Simulation summary

Compound	Case	Functional	Remark	log₁₀[k∞(100 °C)/(cm³ molec⁻¹ s⁻¹)]	log₁₀[k∞(200 °C)/(cm³ molec⁻¹ s⁻¹)]	log₁₀[k∞(300 °C)/(cm³ molec⁻¹ s⁻¹)]	log₁₀[k∞(400 °C)/(cm³ molec⁻¹ s⁻¹)]
the gas-phase reaction C6H5NH2 + SiH(OSiH3)3 → H2 + Si(OSiH3)3(NHC6H5)	second reactant: a molecular model of a hydride; surface modeled: silica	transition-state theory with Eckart tunneling on r²SCAN-D4//ωB97X-D3(BJ)	not checked against measurements	-36.3	-32.3	-29.5	-27.6
oxidative addition PtCl2(CO)2(g) + H2(g) → PtH2Cl2(CO)2(g)	-	transition-state theory with Eckart tunneling on r²SCAN-D4//ωB97X-D3(BJ)	the same calculation in ωB97M-V missed its lab check on rates; may be far slower at low pressure	-31.9	-27.6	-24.8	-22.8
gas-phase addition of HCl to MoOF4 to form Mo(OH)ClF4	-	transition-state theory with Eckart tunneling on r²SCAN-D4//ωB97X-D3(BJ)	not checked against measurements; may be far slower at low pressure	-24.4	-22.1	-20.5	-19.3
protolytic elimination of HF from TiF4 + N2H4 to form Ti(NH2NH)F3 in the gas phase	-	transition-state theory with Eckart tunneling on CCSD(T)//ωB97X-D3(BJ)	the same calculation in ωB97M-V missed its lab check on rates; its basis overbinds saddles with such heavy atoms, so the barrier is probably too low	-17.8	-17.0	-16.4	-15.9
vapor-phase conversion of WCl6 to W(CH3N(CH3)NH)Cl5 by protonolysis with (CH3)2NNH2 (byproduct HCl)	-	transition-state theory with Eckart tunneling on ωB97M-V//ωB97X-D3(BJ)	this method missed its lab check on rates	-24.0	-22.2	-21.0	-20.1
HfF4 + SiH4 → Hf(SiH3)F3 + HF (silylation, gas phase)	-	transition-state theory with Eckart tunneling on CCSD(T)//ωB97X-D3(BJ)	not checked against measurements; its basis overbinds saddles with such heavy atoms, so the barrier is probably too low	-41.0	-34.8	-30.8	-27.9
gas-phase reaction HfCpCl3 + cyclo[NHSiH2NHSiH2] → Hf(cyclo[NSiH2NHSiH2])CpCl2 + HCl	second reactant: a molecular model of a silazane ring of two Si; surface modeled: silicon nitride	transition-state theory with Eckart tunneling on r²SCAN-D4//ωB97X-D3(BJ)	not checked against measurements; a structure keeps a stray imaginary mode; a lower saddle may exist	-22.0	-20.7	-19.8	-19.2
exchange reaction NbCl5(g) + Al(C2H5)3(g) → Nb(C2H5)Cl4(g) + Al(C2H5)2Cl(g)	-	transition-state theory with Eckart tunneling on PBE0-D3(BJ)//ωB97X-D3(BJ)	not checked against measurements; in ωB97M-V at 300 °C it's limited by collisions, so only an upper bound; overstated, as the saddle lies below the reactants	-9.6	-9.6	-9.9	-10.5